{"formula": "NaBaHfSbO6", "sg": "P42/mmc", "case": "(111) surface", "xc": "r²SCAN", "remark": "may be polar", "surface energy σ [J/m2]": 1.49}
{"formula": "Ta2N3(001) surface", "sg": "Cmcm", "xc": "r²SCAN", "surface energy σ [J/m2]": 1.61}
{"formula": "HgCd3Ta4O14(110) surface", "sg": "C2/m", "xc": "r²SCAN", "surface energy σ [J/m2]": 0.94}
{"formula": "ScTcC2(01-12) surface", "sg": "R3m", "xc": "r²SCAN", "surface energy σ [J/m2]": 2.37}
{"formula": "Zn14AuInS16(110) surface", "sg": "I-42m", "xc": "r²SCAN", "remark": "perhaps lowered by a distortion", "surface energy σ [J/m2]": 0.78}
{"formula": "Al2SiO5(100) surface", "sg": "C2/m", "xc": "r²SCAN", "surface energy σ [J/m2]": 0.85}
{"formula": "Hf3O3N2(023) surface", "sg": "Cmc21", "xc": "r²SCAN", "surface energy σ [J/m2]": 1.43}
{"formula": "BaPbScTaO6(11-23) surface", "sg": "R3m", "xc": "r²SCAN", "surface energy σ [J/m2]": 1.18}
{"formula": "Sb8Te(0001) surface", "sg": "P-3m1", "xc": "r2SCAN+rVV10", "surface energy σ [J/m2]": 0.24}
{"formula": "SmTc2Ge2(103) surface", "sg": "I4/mmm", "xc": "r²SCAN", "surface energy σ [J/m2]": 1.31}
{"formula": "Bi8In3RuTa3WO28(01-1) surface", "sg": "P1", "xc": "r²SCAN", "surface energy σ [J/m2]": 0.82}
{"formula": "ZnIr2S4(103) surface", "sg": "C2/m", "xc": "r²SCAN", "surface energy σ [J/m2]": 0.60}
{"formula": "BeMo2O4(121) surface", "sg": "Pnma", "xc": "r2SCAN+U", "surface energy σ [J/m2]": 1.79}
{"formula": "Ti2TaC2N(10-10) surface", "sg": "P63/mmc", "xc": "r²SCAN", "surface energy σ [J/m2]": 2.29}
{"formula": "InGaAs2(110) surface", "sg": "P-42c", "xc": "r2SCAN+rVV10", "surface energy σ [J/m2]": 0.75}
{"formula": "Ir3Sn7(111) surface", "sg": "Im-3m", "xc": "DFT-LDA", "surface energy σ [J/m2]": 0.96}
{"formula": "CoSn-type RhPb(0001) surface", "xc": "r2SCAN+rVV10", "surface energy σ [J/m2]": 1.19}
{"formula": "Bi2WO6", "sg": "Aea2", "case": "(131) surface", "xc": "r²SCAN", "remark": "may be polar", "surface energy σ [J/m2]": 1.08}
{"formula": "MgSn2S3(101) surface", "sg": "Pnma", "xc": "r²SCAN", "surface energy σ [J/m2]": 0.16}
{"formula": "Ti6Ru6OsAl", "sg": "C2/m", "case": "(111) surface", "xc": "r²SCAN", "surface energy σ [J/m2]": 3.10}
{"formula": "A15 Mo3Al(310) surface", "xc": "GGA-PBEsol", "surface energy σ [J/m2]": 3.19}
{"formula": "VRu3(001) surface", "sg": "P21/m", "xc": "r²SCAN", "surface energy σ [J/m2]": 2.14}
{"formula": "PtHg2(211) surface", "sg": "P4/mmm", "xc": "r²SCAN", "surface energy σ [J/m2]": 0.74}
{"formula": "Hf2ReCo", "sg": "Fm-3m", "case": "(111) surface", "xc": "r²SCAN", "surface energy σ [J/m2]": 2.64}